First-principles data

Crystal, Space group, Case, Functional, Remark, Result
In₄Ag₅Au₃, No. 156, "neutral Vac(Ag) center (next to 12 Ag), 48-atom cell", GGA-PBEsol, -, D(E) averaged from about 0.4 eV below to about 0.4 eV above E_F 0.304 states/eV per atom
Cu₂Rh₅Mn (100) surface, No. 139, 3.8 Å film, r²SCAN, -, D(E) averaged from about 0.2 eV below to about 0.2 eV above E_F 1.058 states/eV per atom; spin polarization ratio near the Fermi energy -35.99 %; largest single-site spin moment (m_max) 4.300 μ_B
Al3AsSb2, P63mc, "(10-10) surface, 7.3 Å film", DFT-LDA, -, electron affinity χ 4.19 eV
ZnHgTe₂ (110) surface, No. 122, 8.9 Å film, DFT-LDA, -, ionization potential (IP) 5.22 eV
InAg₃La₃, No. 2, -, GGA-PBEsol, -, D(E) averaged from about 0.4 eV below to about 0.4 eV above E_F 1.100 states/eV per atom
15R-SiC, R3m, "Bi substituting for Si (site 3 of 5), 1 in 20", TM, doubtful: it includes the strain energy of another functional's geometry, substitution energy E_sub 6.35 eV
PdTi₄S₈, No. 119, "neutral Pd(Ti) center, 26-atom cell", HSE, -, calculated energy of the lowest unoccupied state relative to the highest occupied state 0.195 eV; calculated max. energy gap near E_F 0.200 eV
L10 PtNi, -, "Mo(Ni) center, 1 in 16", GGA-PBEsol, -, D(E) averaged from about 0.4 eV below to about 0.4 eV above E_F 1.436 states/eV per atom; spin polarization ratio near the Fermi energy -30.85 %; cell spin magnetic moment 12.73 μ_B; largest single-site spin moment (m_max) 0.682 μ_B
Zn₂Hg₂S₃Se (010) surface, No. 8, 6.0 Å film, GGA-PBEsol, -, surface formation energy 0.32 J m⁻²
fluorite-type gold dialuminide, -, "Hf(Au) center, 25% Hf", LDA (VWN), "doubtful: the k-mesh, or the interpolation on it, may be too coarse", D(E) averaged from about 0.4 eV below to about 0.4 eV above E_F 0.404 states/eV per atom
Ga3NP2, I-4m2, "(100) surface, 3.6 Å film", GGA-PBEsol, -, electron affinity χ 4.10 eV
Zn₄HgS₂Te₃, No. 8, "neutral S(Te) center (next to 1 Hg and 3 Zn), 30-atom cell, from the pure elements", PET-MAD-S 1.6+D3(BJ) (machine-learned potential), -, energy of formation -0.67 eV
K2Ag2ZrS4, C2, "neutral Zr-on-Ag antisite (site 1 of 2), 36-atom cell, from the pure elements", GGA-PBEsol, -, energy of formation -0.04 eV
NiPd₂Sc₃ (101̄0) surface, No. 164, 11.8 Å film, SG4, -, D(E) averaged from about 0.2 eV below to about 0.2 eV above E_F 0.738 states/eV per atom
Au8Zn2Sn, C2/m, "(110) surface, 7.7 Å film", GGA-PBEsol, "doubtful: the cells may differ in a second way, such as a distortion that only some of them made, so their differences needn't come from the stated change", surface formation energy 0.96 J m⁻²
Al₆Ni₃Co₂Ru, No. 107, "neutral Vac(Ni) center (site 2 of 3), 24-atom cell", HISS, -, D(E) averaged from about 0.4 eV below to about 0.4 eV above E_F 0.183 states/eV per atom; spin polarization ratio near the Fermi energy 6.12 %; cell spin magnetic moment 5.218 μ_B; largest single-site spin moment (m_max) 1.563 μ_B